Calculated properties

Q: What does r2SCAN+rVV10 give for one Li atom on free-standing pristine monolayer h-BN (where it lands) (remark: this method missed its lab check)?
A: The out-of-plane distance from the center plane of the sheet is 2.47 angstrom.

Task: estimate the r2SCAN+rVV10 result for one Mo adatom on unsupported graphene with a four-atom hole (a C and its three first neighbours) whose 6 dangling bonds are each passivated by one H (at the transition state for crossing the sheet).
Answer: out-of-plane distance from the center plane of the sheet 0.53 angstrom, Mo Bader charge 0.99 e, Hirshfeld atomic spin moment, Mo 3.50 μ_B, total magnetisation 4 μ_B, shortest molybdenum–carbon distance 2.16 angstrom and energy cost of deforming the sheet 1.44 eV

Task: estimate the r2SCAN+rVV10 result for one K atom on free-standing graphene with a divacancy whose 4 rim atoms are replaced by N (at the transition state for passing through).
Answer: out-of-plane distance from the center plane of the sheet 0.00 angstrom, K Bader charge 0.80 e, shortest potassium–nitrogen distance 2.25 angstrom, shortest potassium–carbon distance 2.73 angstrom and energy cost of deforming the sheet 2.42 eV

Task: estimate the r2SCAN+rVV10 result for one W atom on free-standing monolayer 1H-MoS2 with three empty S columns about one ring (where it lands) (remark: this method missed its lab check).
Answer: out-of-plane distance from the center plane of the sheet 1.37 angstrom

Q: What does r2SCAN+rVV10 give for one Ti atom on free-standing pristine graphene (where it lands) (remark: this method missed its lab check)?
A: The out-of-plane distance from the center plane of the sheet is 1.89 angstrom.

Q: What does r2SCAN+rVV10 give for one K atom on free-standing monolayer 1H-MoS2 with Re in place of one Mo (at the transition state for passing through)?
A: The out-of-plane distance from the center plane of the sheet is 0.00 angstrom, the K Bader charge is 0.59 e, the Hirshfeld atomic spin moment, K is 0.00 μ_B, the total magnetisation is 0 μ_B, the shortest potassium–rhenium distance is 2.30 angstrom and the shortest potassium–sulfur distance is 2.56 angstrom.

Q: What does r2SCAN+rVV10 give for single Li adatom on a free-standing pristine 1H-MoTe2 monolayer (at the transition state for crossing the sheet)?
A: The out-of-plane distance from the center plane of the sheet is 1.15 angstrom, the Li Bader charge is 0.80 e, the Hirshfeld atomic spin moment, Li is 0.02 μ_B, the total magnetisation is 1 μ_B, the shortest lithium–tellurium distance is 2.33 angstrom and the shortest lithium–molybdenum distance is 2.52 angstrom.

Q: What does r2SCAN+rVV10 give for one Na atom on free-standing graphene with a six-atom hole (one ring) whose 6 rim atoms each carry one F (where it lands) (remark: this method missed its lab check)?
A: The out-of-plane distance from the center plane of the sheet is 1.00 angstrom.

Task: estimate the r2SCAN+rVV10 result for Ni adatom on a free-standing 1T-HfSe2 monolayer with a nearest-neighbour Se divacancy across the layer, one vacancy in the top and one in the bottom face (at the transition state for crossing the sheet).
Answer: out-of-plane distance from the center plane of the sheet 0.46 angstrom, Ni Bader charge -0.73 e, shortest nickel–hafnium distance 2.45 angstrom and energy cost of deforming the sheet 0.16 eV

Q: What does r2SCAN+rVV10 give for single Sn adatom on suspended monolayer 1H (trigonal prismatic) MoS2 with one Mo site occupied by Nb (at the transition state for crossing the sheet)?
A: The out-of-plane distance from the center plane of the sheet is 1.15 angstrom, the Sn Bader charge is 0.93 e, the Hirshfeld atomic spin moment, Sn is 0.01 μ_B, the total magnetisation is 1 μ_B, the shortest tin–sulfur distance is 2.27 angstrom and the shortest tin–molybdenum distance is 2.50 angstrom.

Q: What does r2SCAN+rVV10 give for single In adatom on suspended monolayer 1H (trigonal prismatic) MoS2 with one Mo site occupied by Nb (at the transition state for crossing the sheet)?
A: The out-of-plane distance from the center plane of the sheet is 1.26 angstrom, the In Bader charge is 0.84 e, the Hirshfeld atomic spin moment, In is 0.00 μ_B, the total magnetisation is 0 μ_B, the shortest indium–sulfur distance is 2.25 angstrom and the shortest indium–molybdenum distance is 2.52 angstrom.

Q: What does r2SCAN+rVV10 give for V adatom on a free-standing 1T-PtSe2 monolayer with a nearest-neighbour Se divacancy across the layer, one vacancy in the top and one in the bottom face (at the transition state for crossing the sheet)?
A: The out-of-plane distance from the center plane of the sheet is 1.04 angstrom, the V Bader charge is 1.31 e, the Hirshfeld atomic spin moment, V is 1.69 μ_B, the total magnetisation is 1 μ_B, the shortest vanadium–platinum distance is 2.37 angstrom and the shortest vanadium–selenium distance is 2.74 angstrom.

Task: estimate the r2SCAN+rVV10 result for single Ca adatom on a free-standing pristine InSe monolayer (at the lowest-energy site).
Answer: out-of-plane distance from the center plane of the sheet 1.57 angstrom, Ca Bader charge 1.43 e, Hirshfeld atomic spin moment, Ca 0.00 μ_B, total magnetisation 0 μ_B, shortest calcium–selenium distance 2.81 angstrom and shortest calcium–indium distance 3.02 angstrom

Task: estimate the r2SCAN+rVV10 result for Ni adatom on a free-standing 1T-ZrS2 monolayer with a nearest-neighbour S divacancy across the layer, one vacancy in the top and one in the bottom face (relaxed adsorption geometry) (remark: this method missed its lab check).
Answer: out-of-plane distance from the center plane of the sheet 1.02 angstrom

Task: estimate the rev-vdW-DF2 result for one V atom on a free-standing 1H-NbS2 monolayer with a top-bottom S vacancy pair at the closest possible separation (relaxed adsorption geometry) (remark: the same calculation in r2SCAN+rVV10 missed its lab check).
Answer: out-of-plane distance from the center plane of the sheet 1.91 angstrom

Task: estimate the r2SCAN+rVV10 result for one Sn atom on defect-free freestanding single-layer 1T-ZrS2 (relaxed adsorption geometry) (remark: this method missed its lab check).
Answer: out-of-plane distance from the center plane of the sheet 3.25 angstrom

Task: estimate the r2SCAN+rVV10 result for a single Rh atom on free-standing graphene with a V_C monovacancy, 4% biaxial tensile strain (relaxed adsorption geometry) (remark: this method missed its lab check).
Answer: out-of-plane distance from the center plane of the sheet 0.98 angstrom

Q: What does rev-vdW-DF2 give for one Au atom on a free-standing 1H-NbS2 monolayer with a top-bottom S vacancy pair at the closest possible separation (at the transition state for crossing the sheet)?
A: The out-of-plane distance from the center plane of the sheet is 0.06 angstrom, the Au Bader charge is -0.68 e, the Hirshfeld atomic spin moment, Au is 0.00 μ_B, the total magnetisation is 0 μ_B, the shortest gold–niobium distance is 2.53 angstrom and the energy cost of deforming the sheet is 1.43 eV.

Task: estimate the r2SCAN+rVV10 result for Ti adatom on a free-standing 1T-HfS2 monolayer with a nearest-neighbour S divacancy across the layer, one vacancy in the top and one in the bottom face (relaxed adsorption geometry) (remark: this method missed its lab check).
Answer: out-of-plane distance from the center plane of the sheet 2.33 angstrom

Task: estimate the r2SCAN+rVV10 result for one Ca atom on defect-free freestanding single-layer 1T-SnS2 (relaxed adsorption geometry) (remark: this method missed its lab check).
Answer: out-of-plane distance from the center plane of the sheet 2.88 angstrom

Task: estimate the r2SCAN+rVV10 result for one Rh adatom on free-standing monolayer 1H-MoS2 with two S vacancies, one per face at the closest possible separation, under 4% biaxial tensile strain (relaxed adsorption geometry) (remark: this method missed its lab check).
Answer: out-of-plane distance from the center plane of the sheet 1.53 angstrom

Task: estimate the r2SCAN+rVV10 result for one Ru adatom on unsupported graphene with a four-atom hole (a C and its three first neighbours) whose 6 dangling bonds are each passivated by one H (relaxed adsorption geometry) (remark: this method missed its lab check).
Answer: out-of-plane distance from the center plane of the sheet 1.27 angstrom

Q: What does r2SCAN+rVV10 give for single Al adatom on a free-standing pristine 1H-MoS2 monolayer (at the transition state for crossing the sheet)?
A: The out-of-plane distance from the center plane of the sheet is 0.25 angstrom, the Al Bader charge is 2.32 e, the Hirshfeld atomic spin moment, Al is 0.06 μ_B, the total magnetisation is 1 μ_B, the shortest aluminum–molybdenum distance is 2.27 angstrom and the shortest aluminum–sulfur distance is 2.28 angstrom.

Q: What does r2SCAN+rVV10 give for Au adatom on a free-standing 1T-HfS2 monolayer with a nearest-neighbour S divacancy across the layer, one vacancy in the top and one in the bottom face (relaxed adsorption geometry) (remark: this method missed its lab check)?
A: The out-of-plane distance from the center plane of the sheet is 1.57 angstrom.

Q: What does rev-vdW-DF2 give for one K atom on a free-standing 1H-NbS2 monolayer with a top-bottom S vacancy pair at the closest possible separation (relaxed adsorption geometry) (remark: the same calculation in r2SCAN+rVV10 missed its lab check)?
A: The out-of-plane distance from the center plane of the sheet is 3.34 angstrom.

Q: What does r2SCAN+rVV10 give for one Sc atom on free-standing nanoporous graphene with a pore made by removing one carbon hexagon, its 6 rim atoms replaced by N (relaxed adsorption geometry) (remark: this method missed its lab check)?
A: The out-of-plane distance from the center plane of the sheet is 0.00 angstrom.

Q: What does r2SCAN+rVV10 give for one Ru atom on unsupported monolayer h-BN with a hole formed by removing one N and its three neighbours, its 6 rim atoms replaced with O (at the transition state for crossing the sheet) (remark: the top is a crossing of two electronic states)?
A: The out-of-plane distance from the center plane of the sheet is 0.66 angstrom, the Ru Bader charge is 0.18 e, the Hirshfeld atomic spin moment, Ru is 3.46 μ_B, the total magnetisation is 4 μ_B, the shortest ruthenium–oxygen distance is 2.64 angstrom and the shortest ruthenium–boron distance is 3.01 angstrom.

Q: What does r2SCAN+rVV10 give for Pd adatom on a free-standing 1T-HfSe2 monolayer with a nearest-neighbour Se divacancy across the layer, one vacancy in the top and one in the bottom face (relaxed adsorption geometry) (remark: this method missed its lab check)?
A: The out-of-plane distance from the center plane of the sheet is 1.47 angstrom.

Task: estimate the r2SCAN+rVV10 result for one Mo atom on free-standing pristine monolayer GaSe (at its deepest site).
Answer: out-of-plane distance from the center plane of the sheet 0.00 angstrom, Mo Bader charge 0.19 e, Hirshfeld atomic spin moment, Mo 1.28 μ_B, total magnetisation 2 μ_B, shortest molybdenum–gallium distance 2.54 angstrom and shortest molybdenum–selenium distance 2.86 angstrom

Q: What does r2SCAN+rVV10 give for one Ta atom on free-standing monolayer h-BN with a six-atom hole (one ring) (where it lands) (remark: this method missed its lab check)?
A: The out-of-plane distance from the center plane of the sheet is 0.00 angstrom.

Task: estimate the r2SCAN+rVV10 result for an Pd adatom on substrate-free graphene with a 5/7-ring tilt grain boundary of misorientation 21.8° (relaxed adsorption geometry) (remark: this method missed its lab check).
Answer: out-of-plane distance from the center plane of the sheet 2.03 angstrom

Q: What does r2SCAN+rVV10 give for one Ag adatom on unsupported graphene with a four-atom hole (a C and its three first neighbours) whose 6 dangling bonds are each passivated by one H (relaxed adsorption geometry) (remark: this method missed its lab check)?
A: The out-of-plane distance from the center plane of the sheet is 1.47 angstrom.